First-principles data

HSE06 predicts that the complex formed by a Mg dopant on a Ga site and a Mg dopant on a Ga site in wurtzite GaN (charge -1, spin 1/2, about Cs symmetry, nucleus: Mg with 4 N at 2.00 to 2.14 Å, part of the defect, 2.14 Å from the atom with the most spin) (remark: the isotropic part lacks core polarization) has an isotropic ²⁵Mg hyperfine coupling a of 4.92 MHz and an axial ²⁵Mg hyperfine coupling b (A∥ = a + 2b) of -1.61 MHz.
r2SCAN on HSE06 geometries predicts that the complex formed by a Mg dopant on a Zr site and a Ta dopant on a Zr site in monoclinic ZrO₂ (space group P2₁/c) (charge 0, spin 1/2, about C1 symmetry, nucleus: Mg with 6 O at 2.08 to 2.24 Å, part of the defect, 2.18 Å from the atom with the most spin) (remark: this charge is never the stable one; the isotropic part lacks core polarization) has an isotropic ²⁵Mg hyperfine coupling a of 2.13 MHz and an axial ²⁵Mg hyperfine coupling b (A∥ = a + 2b) of -0.21 MHz.